Compound & Case & Method & Calculated band-gap energy [eV] & lab value \\
\hline
zinc oxide (ZnO) & biaxial ε$_{∥}$ = +2.4%, (0001) plane & GW (G₀W₀@PBE) & 1.95 & unstrained ZnO (wurtzite, P63mc): band gap 3.2 eV \\